Crystal & Space group & System & Theory & Remark & Mean electron effective mass [electron masses] & observed \\
\hline
LuAlB2O6 & #148 & - & r2SCAN & - & 1.35 & - \\
MgZn3Se4 & P-43m & - & TASK & - & 0.19 & - \\
Mg2Ga2O5 & #194 & - & TASK & - & 0.33 & - \\
Cd3Hg2Zn3S8 & #156 & - & r2SCAN & - & 0.14 & - \\
Sc2GaF9 & #164 & uniaxial [0001] strain of -3.6%, laterally clamped & PBEsol & doubtful: two programs disagree under PBEsol & 3.78 & - \\
In6AsN5 & P31m & - & TASK & - & 0.04 & - \\
MgCdZn2O4 & #65 & - & vdW-DF-cx & - & 0.18 & - \\
CS2 & P42/mnm & - & rMS-RPBEl & doubtful & 1.64 & - \\
La2WO6 & #31 & biaxially strained by -2.25% in the (001) plane, cell otherwise fixed & r2SCAN+rVV10 & - & 1.54 & - \\
Pb3Zn2S5 & I4/mmm & - & HISS+SOC & - & 0.20 & - \\
cubic cesium silver bismuth chloride & - & -1.5% (001) biaxial strain & PBEsol & - & 0.37 & - \\
C4H8N10O8 & #2 & - & r2SCAN+D3(BJ) & doubtful & 4.40 & - \\
K2BaTa2O7 & #139 & using the K2SrTa2O7 cell parameters & PBEsol & - & 0.42 & - \\
CaCdAs & C2/m & - & PBEsol & - & 0.27 & - \\
Rb2CuBr7 & #139 & - & M06-SX & - & 0.41 & - \\
Rb2PdHg2Cl8 & #12 & - & SCAN+rVV10 & - & 1.72 & - \\
AlB4N5 & I-4 & - & GFN1-xTB (tight binding) & - & 1.96 & - \\
Mg3BeN2O & P4/mmm & - & HISS & - & 0.33 & - \\
germanium ditelluride & #92 & - & r2SCAN & - & 0.52 & - \\
alpha-zinc pyrovanadate & #15 & - & PBEsol & doubtful & 2.54 & - \\
C6H4BrNO & P21/c & at 4 GPa & r2SCAN+D3(BJ) & - & 2.78 & - \\
zinc-blende GaN & F-43m & -1.6% uniaxial strain along [110] & r2SCAN & - & 0.17 & unstrained GaN (zincblende, F-43m): electron mass 0.15 m_e \\
C8H26Al2N4 & #2 & 1.5 GPa & vdW-DF & - & 1.13 & - \\
Mg2Cd3SeSTe3 & #20 & - & r2SCAN & - & 0.17 & - \\
SrS & Pm-3m & - & AM05 & - & 0.34 & - \\
Ca2SF2 & #164 & - & HSE06 & - & 0.60 & - \\
Na2AgTlF6 & #146 & biaxially strained by -3% in the (11-20) plane, cell otherwise fixed & r2SCAN & - & 0.61 & - \\
Al8P5Sb3 & Amm2 & - & PBEsol & doubtful & 0.33 & - \\
boron monoselenide & #166 & 2 GPa & HSE06+D3 & - & 0.32 & - \\
ScYAl2O6 & #164 & - & LDA & - & 0.44 & - \\
BiSF & #186 & - & GLLB-SC & - & 0.63 & - \\
Ba4Ti3O10 & #139 & - & r2SCAN & - & 0.70 & - \\